{"formula": "CoSi₂(111) without adsorbates, its outer trilayer consisting of one Co plane between two Si planes", "case": "I atom (bonded to Co and Si of the surface) of reacted HI (split into I (on Co and Si) and H (on Co)), adsorbate coverage of 0.91 per nm²", "xc": "PBEsol ΔSCF on r2SCAN+rVV10 geometries", "remark": "not checked against measurements; other products may be lower", "BE(I 3d5/2) + Φ(adsorbate-free surface) − BE(I 3d5/2, I bonded to H in HI gas) [eV]": -2.95}
{"formula": "amorphous SiO₂ surface with OH at an areal density of 4.1 nm⁻²", "case": "I atom (bonded to Ti; one of 2 alike) of intact adsorbed TiI4, adsorbate coverage of 0.69 per nm²", "xc": "PBEsol ΔSCF on r2SCAN+rVV10 geometries", "remark": "not checked against measurements; one small patch, and a learned potential made the glass; the surface is metastable, as it has a lower form", "core-level I 3d5/2 binding-energy shift (relative to I bonded to Ti in gaseous titanium tetraiodide) [eV]": -2.02}
{"formula": "clean (110)-oriented RuAl surface", "case": "I atom (bonded to 2 Ru of the surface) of reacted SiH2I2 (split into SiH (on Ru), H (on Ru), I (on Ru) and I (on Al and Ru)), adsorbate coverage of 1.00 per nm²", "xc": "r2SCAN ΔSCF on r2SCAN+rVV10 geometries", "remark": "not checked against measurements; other products may be lower", "BE(I 3d5/2) + Φ(adsorbate-free surface) − BE(I 3d5/2, I bonded to Si in SiH₂I₂ gas) [eV]": -2.31, "I 3d5/2 initial-state shift vs. Si-bound I in SiH₂I₂(g), adsorbate-free surface work function added [eV]": 0.67, "final-state contribution to the I 3d5/2 core-level shift relative to I bonded to Si in gas-phase SiH₂I₂, with the work function of the adsorbate-free surface added [eV]": -2.98}
{"formula": "bare Si(100), with buckled dimers (p(2×2))", "case": "I atom (bonded to Si, and to Si of the surface) of intact adsorbed SiI4, coverage 0.85 per nm²", "xc": "PBEsol ΔSCF on r2SCAN+rVV10 geometries", "remark": "not checked against measurements; at best metastable, as a reacted form is lower", "I 3d5/2 core-electron binding energy shift (ΔCEBE) relative to I bound to Si in an isolated SiI₄ molecule [eV]": -0.99}
{"formula": "bare Ru(0001)", "case": "I atom (bonded to 3 Ru of the surface; one of 2 alike) of reacted SiH2I2 (split into Si (on Ru), 2 × H (on Ru) and 2 × I (on Ru)), coverage 0.99 per nm²", "xc": "RPBE ΔSCF on r2SCAN+rVV10 geometries", "remark": "not checked against measurements; other products may be lower", "BE(I 3d5/2) + Φ(adsorbate-free surface) − BE(I 3d5/2, I bonded to Si in SiH₂I₂ gas) [eV]": -1.77}
{"formula": "NiSi(010) (clean surface, Pnma indexing, b = shortest axis)", "case": "I atom (bonded to Si of the surface) of intact adsorbed SiH2I2, adsorbate coverage of 0.89 per nm²", "xc": "PBEsol ΔSCF on r2SCAN+rVV10 geometries", "remark": "not checked against measurements; the thin slab distorts; the surface is metastable, as it has a lower form; partly dissociated, with a bond stretched by over 18%; at best metastable, as a reacted form is lower", "BE(I 3d5/2) + Φ(adsorbate-free surface) − BE(I 3d5/2, I bonded to Si in SiH₂I₂ gas) [eV]": -2.25}
{"formula": "bare α-Al2O3(0001)", "case": "I atom (bonded to Al of the surface) of reacted SiI4 (split into I3Si (on Al and O) and I (on Al)), coverage 0.73 per nm²", "xc": "PBEsol ΔSCF on r2SCAN+rVV10 geometries", "remark": "not checked against measurements; other products may be lower", "I 3d5/2 core-electron binding energy shift (ΔCEBE) relative to I bound to Si in an isolated SiI₄ molecule [eV]": -1.66}
{"formula": "Ir(111), with a quarter layer of O in fcc hollows (2×2)", "case": "I atom (in HfI3; bonded to Hf, and to Ir of the surface; one of 2 alike) of reacted HfI4 (split into HfI3 (on Ir and O) and I (on Ir)), coverage 0.98 per nm²", "xc": "RPBE ΔSCF on r2SCAN+rVV10 geometries", "remark": "not checked against measurements; other products may be lower", "BE(I 3d5/2) + Φ(adsorbate-free surface) − BE(I 3d5/2, I bonded to Hf in HfI₄ gas) [eV]": -1.62}